Computed values

ωB97X-D3(BJ) predicts that the gas-phase oxidative addition Ir(acac) + SiH2Cl2 → Ir(SiH2Cl)(acac)Cl (acac: acetylacetonate) (remark: a species has a lower, rearranged form; an atom bridges the metal and another atom in the product) has a Hirshfeld charge on the Ir in the product of 0.13 e.